{"compound": "hexagonal BaBr2", "space_group": "P-62m", "system": "+1.5% uniaxial strain parallel to [1-100]", "method": "GW (G0W0 from r²SCAN)", "theoretical band gap Eg [eV]": 6.0}
{"compound": "Cd2Sn2P3Sb", "space_group": "C2", "system": "(010) in-plane biaxial strain of +4.5%, no out-of-plane cell relaxation", "method": "HISS", "theoretical minimum direct band gap [eV]": 0.705, "energy difference ΔE with respect to the unstrained lattice [meV per atom]": 44.10, "avg. in-plane stress (+ = tension) [GPa]": 5.278}
{"compound": "Pd5Hg", "space_group": "Cmmm", "method": "r²SCAN+SOC", "theoretical band gap Eg [eV]": 0.0}
{"compound": "Ru4Zn2SnGe", "space_group": "P4/mmm", "method": "r2SCAN", "ρ [g/cc]": 10.67, "average distance from each atom to its closest neighbor [Å]": 2.614, "lattice constant a [Å]": 4.293, "cell parameter along the c axis [Å]": 6.132, "mean distance d_avg of the 8 nearest atoms from the Sn site [Å]": 2.687}